DFT results

Mg3Zn3SSe2Te3 in Pm; HSE (remark: doubtful: it includes the strain energy of another functional's geometry); mixing enthalpy with respect to Pm Zn$_{6}$SSe$_{2}$Te$_{3}$ and Pm Mg$_{6}$SSe$_{2}$Te$_{3}$: 11.03 meV per atom